The point defect B_Si in α-quartz silica (total magnetic moment 2 μB for q = +1 and 1 μB for q = 0, metastable configuration at q = +1) was studied in HISS (remark: the same atoms are lower as another defect; such values missed their lab check), where its vertical photoluminescence energy for electron capture at charge +1 equals 6.59 eV and its vertical excitation energy from the VBM to the defect level, initial charge state +1 equals 2.39 eV.